Computed values

Within rev-vdW-DF2, Ti(N(CH3)2)2(NH3)Cp adsorbed on N/Ti-terminated TiN(100) is found to have a longest C-C bond length within the adsorbate of 1.44 Å.
Within rev-vdW-DF2, the cyclic fragment cyclo[CH(SiI)CHCHCHCH] on Ni-terminated δ-Ni2Si(100), indexed with b < a < c is found to have a longest C-C bond length within the adsorbate of 1.52 Å.